| Formula | Space group | Theory | Volume per atom [A^3/atom] |
|---|---|---|---|
| PtAg8 | I4/mmm | DFT-LDA | 15.9 |